SrHg2P2 (P-3m1) by HSE06 -> near-Fermi-level density of states (DOS, window half-width ≈ 0.2 eV) 0.018 states/eV per atom
orthorhombic CoSc2Ta (Imm2, orthorhombic), +1% biaxial strain in the (010) plane by r2SCAN -> near-Fermi-level density of states (DOS, window half-width ≈ 0.2 eV) 0.712 states/eV per atom, avg. Fermi velocity v_F 3.086 10⁵ m/s, energy relative to the unstrained structure 2.592 meV/atom, average in-plane normal stress (+ tensile, − compressive) 2.293 GPa
orthorhombic GeO4Si (Cmmm, orthorhombic) by HSE06 -> average volume per atom 8.5 Å3/atom
rhombohedral AgCo3NbNi (R3m, rhombohedral), at 2 GPa by HSE06 -> near-Fermi-level density of states (DOS, window half-width ≈ 0.2 eV) 0.411 states/eV per atom, degree of spin polarisation around E_F -29.79 %, largest local spin magnetic moment μ_spin 2.047 μ_B
trigonal Ni2PdSn2 (P3m1, trigonal) by PET-OMat-S (machine-learned potential) -> lowest ω_opt(Γ) (< 0 if imaginary) 90.60 cm^-1
tetragonal CuHf4Mn (P4/mmm, tetragonal) by PBEsol -> net magnetic moment μ 0.07 μ_B/atom
Co3CuAl4 (P3m1), on the lattice of Co3CuIn4 by HSE06 (remark: doubtful: a control may not isolate what it is meant to, or may not be quite as described) -> net magnetic moment μ 0.76 μ_B/atom
Ta2MoSe4Te2 (P-6m2) by LDA -> near-Fermi-level density of states (DOS, window half-width ≈ 0.2 eV) 0.724 states/eV per atom
tetragonal Bi2OSr5Te (P4/mmm, tetragonal), on the lattice of Sr5Bi2OSe by TASK -> calculated minimum vertical band gap 1.944 eV
monoclinic Mo3Se12W (Cm, monoclinic) by rev-vdW-DF2 -> energy at which optical absorption first reaches 10 per micrometre 0.905 eV, optical reflectivity at a wavelength of 589 nm 45.32 %, n at 589 nm 3.440, optical constant k at λ = 589 nm 2.335, n at 193 nm 1.220, optical constant k at λ = 193 nm 1.194
tetragonal O4TiW (I41md, tetragonal), +1.6% biaxial strain in the (001) plane by WC (remark: doubtful: the average over energy may be far from the value at the Fermi level itself, and can even change the other way) -> near-Fermi-level density of states (DOS, window half-width ≈ 0.4 eV) 0.500 states/eV per atom
orthorhombic La4NiO8 (Cmmm, orthorhombic), +1% uniaxial strain along [001], other dimensions held by PBEsol -> energy relative to the unstrained structure 0.723 meV/atom, uniaxial stress (+ tensile, − compressive) 1.946 GPa
tetragonal Cu3Pt (P4/nmm, tetragonal), -2.4% biaxial strain in the (001) plane by LDA -> near-Fermi-level density of states (DOS, window half-width ≈ 0.2 eV) 0.516 states/eV per atom
Ba2ZrBiO6 (P21/c) by SevenNet-l3i5 (machine-learned potential) (remark: doubtful; without LO-TO splitting) -> highest phonon wavenumber at q = 0 (without LO–TO splitting) 670 cm^-1
SrV3O8 (P21/m) by SevenNet-0 (machine-learned potential) -> average volume per atom 13.6 Å3/atom
Ba3OS2 (P-3m1), P-3m1 order with 33% unlike pairs by LDA -> calculated band-gap energy 1.91 eV